hexagonal Mg3Ni2CuIn3 [P-62m] | r²SCAN | volume: 16.9 Å³/atom